Compound, Symmetry, System, Functional, Remark, Result
Ba2MgGa2P4, #12, H_i defect, HSE06 hybrid DFT, further charges may be stable, transition level (-/+) above Ev 0.90 eV; transition level (-/+) below Ec 0.01 eV
chalcopyrite GaAs0.5P0.5, -, O_P defect, r2SCAN with HSE06 band edges, -, no. of unpaired e⁻ (charge +1) 0.00; no. of unpaired e⁻ (charge 0) 1; no. of unpaired e⁻ (charge -1) 0.00
2H-molybdenum disulfide, -, N_S–Nb_Mo complex, HSE06 hybrid DFT, -, acceptor level (-/0) above Ev 0.27 eV; acceptor level (-/0) below Ec 1.16 eV; double acceptor level (2-/-) above Ev 0.82 eV; double acceptor level (2-/-) below Ec 0.62 eV
monoclinic lanthanum oxyorthosilicate, -, -, r2SCAN with HSE06 band edges, -, p-type pinning energy E_pin(p) − E_VBM 1.15 eV
Ag4CuF5, #87, "(310) surface, F-terminated, with F and Ag beneath", r2SCAN meta-GGA, -, outward relaxation of surface F atoms relative to the slab center -0.26 Å
Zn4P6N12S, #217, "(110) surface, terminated by a half-occupied layer of P, with 2 N beneath, from the bulk band edges", r2SCAN meta-GGA, -, electron affinity 2.47 eV
CuAlCOCl4, #2, "(001) surface, terminated by 2 Cl, with CuAlCO beneath, from the bulk band edges", HSE06 hybrid DFT, -, electron affinity 2.32 eV
silicon oxide phosphate (Si5O(PO4)6), #148, "H_i defect, growth conditions most conducive to defect formation", r2SCAN with HSE06 band edges, -, "defect formation energy ΔHD,q (q = +1, EF = EV) -1.94 eV; defect formation energy ΔHD,q (q = 0, EF = EV) 3.02 eV; defect formation energy ΔHD,q (q = -1, EF = EV) 6.73 eV"
MnAl2(PO4)2(OH)2·8H2O, P-1, "(10-3) surface, ending in 2 O over O2H6, from the bulk band edges", r2SCAN+U, -, electron affinity 1.99 eV
ordered ZnTe0.5Se0.5, #115, V_Zn defect, HSE06 hybrid DFT, -, double acceptor level (2-/-) above Ev 0.94 eV; double acceptor level (2-/-) below Ec 1.05 eV
Cu2CdSnTe2S2, #42, "Li_Cd defect, growth conditions most conducive to defect formation", r2SCAN+rVV10 with HSE06 band edges, -, E_form (EF at midgap) 0.17 eV
smithsonite (zinc carbonate), #167, Cu_i defect, r2SCAN with HSE06 band edges, further charges may be stable, no. of unpaired e⁻ (charge +2) 1; no. of unpaired e⁻ (charge +1) 0.00; no. of unpaired e⁻ (charge 0) 1; no. of unpaired e⁻ (charge -1) 0.00
Ca5Ge3O11, #2, "Ge_Ca defect, Wyckoff position 2i (0.29, 0.7, 0.0)", HSE06 hybrid DFT, further charges may be stable, transition level (0/2+) above Ev 2.98 eV; transition level (0/2+) below Ec 2.21 eV
CuGa0.5B0.5S2, I-42d, random alloy, r2SCAN meta-GGA, -, mean atomic volume 16.2 Å^3/atom
monoclinic hafnium oxide, -, Mg_Hf–Si_Hf complex, PBE0, -, E_bind (positive means attraction) for Mg_Hf^{2-} + Si_Hf^{0} ⇌ (Mg_Hf–Si_Hf)^{2-} 0.60 eV
SnF3, #225, "(100) surface, F-terminated, with Sn2F4 beneath", r2SCAN meta-GGA, -, γ_surf 0.10 J/m2